Simulation summary

Calculations on electrons in AgPS3 (C2/m) with HSE06+SOC yield a thermoelectric power at 900 K and a carrier density of 1e+18 cm⁻³ of -701 uV/K, a thermoelectric power at 900 K and a carrier density of 1e+19 cm⁻³ of -503 uV/K, a thermoelectric power at 900 K and a carrier density of 1e+20 cm⁻³ of -308 uV/K and a thermoelectric power at 900 K and a carrier density of 1e+21 cm⁻³ of -135 uV/K.
With HSE06+SOC, we obtain for electrons in PbTeO3 (P41) a thermoelectric power at 900 K and a carrier density of 1e+18 cm⁻³ of -721 uV/K, a thermoelectric power at 900 K and a carrier density of 1e+19 cm⁻³ of -523 uV/K, a thermoelectric power at 900 K and a carrier density of 1e+20 cm⁻³ of -326 uV/K and a thermoelectric power at 900 K and a carrier density of 1e+21 cm⁻³ of -141 uV/K.
With r2SCAN+SOC, we obtain for n-type carriers in monoclinic ZrTi2Ni4As4 (No. 6) (remark: The undoped crystal's own electrons and holes change the coefficient by 10 μV/K or more up to 10²¹ per cm³ at 300 K, up to 10²¹ at 600 K and up to 10²¹ at 900 K, and the second set's often at heavier doping and lower temperature too. Those values hang on the overlap, and on giving electrons and holes the same relaxation time. r2SCAN can close a real gap. HSE06 gives these bands no gap) a thermoelectric power at 900 K and a carrier density of 1e+18 cm⁻³ of -2 uV/K, a thermoelectric power at 900 K and a carrier density of 1e+19 cm⁻³ of -2 uV/K, a thermoelectric power at 900 K and a carrier density of 1e+20 cm⁻³ of -4 uV/K and a thermoelectric power at 900 K and a carrier density of 1e+21 cm⁻³ of -22 uV/K.
With r2SCAN+SOC, we obtain for holes in monoclinic CaScO(AsO4) (No. 15) a thermoelectric power at 900 K and a carrier density of 1e+18 cm⁻³ of 795 uV/K, a thermoelectric power at 900 K and a carrier density of 1e+19 cm⁻³ of 596 uV/K, a thermoelectric power at 900 K and a carrier density of 1e+20 cm⁻³ of 398 uV/K and a thermoelectric power at 900 K and a carrier density of 1e+21 cm⁻³ of 199 uV/K.
Calculations on n-type carriers in antifluorite Mg2Si with HSE06+SOC yield a thermoelectric power at 900 K and a carrier density of 1e+18 cm⁻³ of -82 uV/K, a thermoelectric power at 900 K and a carrier density of 1e+19 cm⁻³ of -315 uV/K, a thermoelectric power at 900 K and a carrier density of 1e+20 cm⁻³ of -237 uV/K and a thermoelectric power at 900 K and a carrier density of 1e+21 cm⁻³ of -109 uV/K.
With r2SCAN+SOC, we obtain for holes in NaSrAs (P-62m) a thermoelectric power at 900 K and a carrier density of 1e+18 cm⁻³ of 683 uV/K, a thermoelectric power at 900 K and a carrier density of 1e+19 cm⁻³ of 486 uV/K, a thermoelectric power at 900 K and a carrier density of 1e+20 cm⁻³ of 300 uV/K and a thermoelectric power at 900 K and a carrier density of 1e+21 cm⁻³ of 167 uV/K.
With r2SCAN+SOC, we obtain for holes in rhombohedral Rb2SrCr2O8 (No. 166) a thermoelectric power at 900 K and a carrier density of 1e+18 cm⁻³ of 841 uV/K, a thermoelectric power at 900 K and a carrier density of 1e+19 cm⁻³ of 642 uV/K, a thermoelectric power at 900 K and a carrier density of 1e+20 cm⁻³ of 444 uV/K and a thermoelectric power at 900 K and a carrier density of 1e+21 cm⁻³ of 250 uV/K.
With r2SCAN+SOC, we obtain for n-type carriers in tetragonal Sr4SbAsO (No. 107) a thermoelectric power at 900 K and a carrier density of 1e+18 cm⁻³ of -508 uV/K, a thermoelectric power at 900 K and a carrier density of 1e+19 cm⁻³ of -313 uV/K and a thermoelectric power at 900 K and a carrier density of 1e+20 cm⁻³ of -143 uV/K.
Calculations on n-type carriers in orthorhombic CuHg2AlTe4 (No. 31) with r2SCAN+SOC (remark: The undoped crystal's own electrons and holes change the coefficient by 10 μV/K or more up to 10¹⁸ per cm³ at 900 K, and the second set's often at heavier doping and lower temperature too. Those values hang on the gap, and on giving electrons and holes the same relaxation time. r2SCAN usually makes a gap too narrow. HSE06 gives these bands a gap of 0.80 eV) yield a thermoelectric power at 900 K and a carrier density of 1e+18 cm⁻³ of -216 uV/K, a thermoelectric power at 900 K and a carrier density of 1e+19 cm⁻³ of -178 uV/K and a thermoelectric power at 900 K and a carrier density of 1e+20 cm⁻³ of -142 uV/K.
Calculations on n-type carriers in hexagonal Ba3(BO3)As (No. 194) with r2SCAN+SOC yield a thermoelectric power at 900 K and a carrier density of 1e+18 cm⁻³ of -732 uV/K, a thermoelectric power at 900 K and a carrier density of 1e+19 cm⁻³ of -534 uV/K, a thermoelectric power at 900 K and a carrier density of 1e+20 cm⁻³ of -338 uV/K and a thermoelectric power at 900 K and a carrier density of 1e+21 cm⁻³ of -160 uV/K.
With HSE06+SOC, we obtain for n-type carriers in tetragonal AgBiMo2O8 (No. 82) a thermoelectric power at 900 K and a carrier density of 1e+18 cm⁻³ of -744 uV/K, a thermoelectric power at 900 K and a carrier density of 1e+19 cm⁻³ of -546 uV/K, a thermoelectric power at 900 K and a carrier density of 1e+20 cm⁻³ of -348 uV/K and a thermoelectric power at 900 K and a carrier density of 1e+21 cm⁻³ of -160 uV/K.
With HSE06+SOC, we obtain for n-type carriers in monoclinic BaP3 (No. 12) a thermoelectric power at 900 K and a carrier density of 1e+18 cm⁻³ of -566 uV/K, a thermoelectric power at 900 K and a carrier density of 1e+19 cm⁻³ of -377 uV/K and a thermoelectric power at 900 K and a carrier density of 1e+20 cm⁻³ of -187 uV/K.